Simulation summary

We ran r²SCAN+rVV10 on the etch step (*N)2Si(OH)2 + H2O(g) → (*N)Si(OH)3 + *NH (H2O breaking the Si-N back bond; once the site has reacted with 1 H2O) on a-Si$_{3}$N$_{4}$ (NH$_{2}$ areal density = 4.3 nm⁻², NH areal density = 4.3 nm⁻²) (at the Si that starts bonded to O at 1.65, O at 1.66, N at 1.74 and N at 1.74 Å, whose 1.74 Å bond breaks, 1.16 nm² cell) (remark: not checked against measurements; one patch of a glass that a learned potential made; one site of one small amorphous model; the surface is metastable, as it has a lower form) and found that its binding energy of the reactant to the surface (negative if bound) is -0.77 eV and its product energy relative to the separated reactants at the best site found is -1.45 eV.
We ran HSE06-D3(BJ)//r²SCAN+rVV10 on the etch step Cl2(g) → Cl (on the site's neighbour Si) + Cl (on the site's own Si), with the surface's Si-Si parted (the first reaction of Cl2 near the Si-Si back bond of (*O)(*Si)(*SiCl)SiCl; O inserted in one of its back bonds) on silicon (100) surface in the 2×1 reconstruction with one chlorine atom at each end of every dimer (1.18 nm² cell) (remark: not checked against measurements) and found that its binding energy of the reactant to the surface (negative if bound) is -0.21 eV and its reaction energy from separated reactants to product is -2.28 eV.
We ran ωB97M-V//r²SCAN+rVV10 on the reaction O-Sb(OEt)2* + H → O-Sb(OEt)* + EtOH (ligand's removal by a hydrogen atom; following O-H* + Sb(OEt)3 → O-Sb(OEt)2* + EtOH; the grafted Sb is bonded to one O of the surface) on α-cristobalite SiO2(101) with 4.9 single silanols per nm² (1.63 nm² cell) (remark: not checked against measurements) and found that its binding energy before reaction (negative if bound) is 0.04 eV, its reaction energy after desorption of the gaseous product, relative to the separated reactants is -0.80 eV, its energy of reaction from isolated reactants to isolated products, at the best site identified is -0.88 eV, its E(adsorbed products) − E(separated reactants), before desorption is -1.61 eV and its E$_{des}$ (product) is 0.81 eV.
We ran rev-vdW-DF2//r²SCAN+rVV10 on the etch step (*Ge)Si(OH)3 + H2O(g) → *GeH + Si(OH)4(g) (H2O breaking the last Si-Ge back bond) on H-Ge(111) surface with each top Ge atom singly terminated (1.25 nm² cell) (remark: not checked against measurements) and found that its binding energy of the reactant to the surface (negative if bound) is -0.47 eV, its relative energy of the separated products (separated reactants = 0) is -0.56 eV, its reaction energy ΔE$_{r}$ (free reactants to adsorbed products, desorption excluded) is -0.74 eV and its energy required to desorb the volatile reaction product is 0.18 eV.
We ran HSE06-D3(BJ)//r²SCAN+rVV10 on the ligand transfer F* + GaCl3 → Cl* + GaFCl2, which hands Cl to a top Al atom (originally bonded to 2 O and 2 F) on F-terminated α-Al$_{2}$O$_{3}$(0001) (10.2 F/nm²) (1.37 nm² cell) (remark: not checked against measurements; the starting site has a lower form) and found that its initial-state adsorption energy E$_{ads}$ (negative values indicate binding) is -1.16 eV, its ΔE$_{r}$ from isolated reactants to desorbed products is 0.51 eV, its energy of the adsorbed products relative to the separated reactants, before desorption is -0.86 eV and its reaction energy of the product desorption step is 1.37 eV.